crystal; space group; case; method; remark; result
Na3VBr6; C2; (100) face, 6.7 Å film; PBEsol; doubtful: the cells may differ in a second way, such as a distortion that only some of them made, so their differences needn't come from the stated change; surface energy σ 0.14 J m⁻²
Ti3Al7; C2/m; (110) face, 3.7 Å film; LDA; doubtful: it includes the strain energy of another functional's geometry; surface energy σ 2.01 J m⁻²
Rh5AuIn4; P4/mmm; -; N12; -; electronic density of states near the Fermi level (within about 0.4 eV) 0.549 states/eV per atom
AgPbAsS3; P21/c; (001) face, 10.9 Å film; HSE06; -; calculated lowest direct bandgap 2.462 eV
Ga2Al3As3Sb2; I-4m2; (100) face, 4.2 Å film; r²SCAN; -; ionization potential 5.13 eV
In3Ga2Te5; I4/mmm; -; HSE06; -; electronic density of states near the Fermi level (within about 0.2 eV) 0.376 states/eV per atom
Ti3Ir2NiInAl2; Amm2; -; r2SCAN+rVV10; -; electronic density of states near the Fermi level (within about 0.4 eV) 0.359 states/eV per atom
PdSnSe4; C2/m; N substituting for Se (next to 2 Pd and 1 Sn), 1 in 24; r2SCAN+D3(BJ); -; "total magnetization of the cell 1 Bohr magnetons; largest on-site spin moment 0.745 Bohr magnetons"
TiSnSe4; P2/c; -; rVV10; -; bulk modulus B0 36 GPa
Cu4Zn2Si2S6TeSe; Pm; -; r²SCAN; -; hole effective mass mh* harmonically averaged over directions 0.455 m0
W4Cr5; I4/mmm; (100) surface, 8.9 Å film; HSE06; -; electronic density of states near the Fermi level (within about 0.2 eV) 0.542 states/eV per atom
In3Al4As4Sb3; Cm; -; r²SCAN; -; "unit cell dimension a 7.429 Å; b-axis length 4.288 Å; unit-cell parameter c 24.69 Å"
URh2Ge2; P4/nmm; (100) face, 8.3 Å film; r²SCAN; not the ground state; "electronic density of states near the Fermi level (within about 0.2 eV) 0.732 states/eV per atom; spin polarization around the Fermi energy 33.66 %; largest on-site spin moment 2.271 Bohr magnetons"
Sc2NiAg; P4/mmm; (110) face, 9.0 Å film; HSE06; doubtful: it includes the strain energy of another functional's geometry; surface energy σ 1.21 J m⁻²
Nb2Rh9Zn; P4/mmm; -; LDA; doubtful: it includes the strain energy of another functional's geometry; ΔEf -0.43 eV/atom
TiZrCN; R3m; -; PBEsol+DMFT; -; "maximum long-time d-shell magnetic moment in the paramagnetic phase 0.070 Bohr magnetons; largest instantaneous d-shell moment m_inst 1.472 Bohr magnetons"
PoSbBr; P3m1; freestanding sheet, 3 layers; HSE06+D3(BJ); doubtful; electron work function 6.80 eV
ordered Ni3Si3.5Ge0.5; Pm; -; LDA; doubtful: it includes the strain energy of another functional's geometry; enthalpy of mixing ΔH_mix from the R-3m end members Ni3Si4 and Ni3Ge4 16.52 meV per atom
Al4Ni; C2/m; -; PET-OMat-S (machine-learned potential); -; average volume per atom 15.6 Å3/atom
MoNiAu2; P4mm; (110) surface, 3.9 Å film; HSE12; doubtful: it includes the strain energy of another functional's geometry; surface energy σ 1.53 J m⁻²
Na2HfI6; R-3; -; r2SCAN+D3(BJ); doubtful; conduction-band effective mass 1.63 m0
FeCo6Ni2; Immm; -; SevenNet-l3i5 (machine-learned potential); -; "VRH shear modulus G 82.95 GPa; isotropic Young's modulus in the Voigt–Reuss–Hill (VRH) scheme 207.1 GPa; Poisson's ratio (Hill) 0.248; polycrystalline longitudinal sound velocity 5.266 km s⁻¹; transverse sound velocity vt of the polycrystalline aggregate 3.048 km s⁻¹; Debye temperature from elastic constants 454.4 K"
B2PAs; I-42d; (110) face, 6.6 Å film; r²SCAN; -; electron affinity χ 4.92 eV
Fe6Ga2B; P31m; neutral Ga vacancy, 27-atom cell; HISS; doubtful; total magnetization of the cell 49.37 Bohr magnetons
RhPdAs; P4/nmm; (100) face, 5.8 Å film; r2SCAN+D3(BJ)-ATM; -; surface energy σ 1.62 J m⁻²
TiPt12Sn3; P4/mmm; Ga_Sn center (site 1 of 2), 1 in 6; BEEF-vdW; -; electronic density of states near the Fermi level (within about 0.4 eV) 0.396 states/eV per atom
Cs3F2Cl; P-3m1; (10-10) face, 11.4 Å film; HSE06; -; calculated energy band gap 5.35 eV
Hf2TiSnTe6S2; P2/m; -; r2SCAN+D3(BJ); -; "electronic density of states near the Fermi level (within about 0.4 eV) 0.302 states/eV per atom; enthalpy of mixing ΔH_mix from the P2/m end members Hf2TiSnS8 and Hf2TiSnTe8 9.044 meV per atom"
pyrite-type SiN2; -; Ni_N center, 1 in 32; BLYP+U; -; "total magnetization of the cell 1 Bohr magnetons; largest on-site spin moment 0.517 Bohr magnetons"
Zr2AuAg; P4mm; neutral C_i center, 32-atom cell; PBEsol; -; electronic density of states near the Fermi level (within about 0.4 eV) 0.581 states/eV per atom
Hf4Mo3; C2/m; -; PBEsol; -; average volume per atom 18.2 Å3/atom
Pd5Zn2Al; I4/mmm; (100) surface, 6.0 Å film; r²SCAN; -; "average nearest-neighbor distance ⟨dNN⟩ 2.576 Å; distance between the top and bottom atomic planes of the slab 4.384 Å; shortest nearest-neighbor distance 2.517 Å"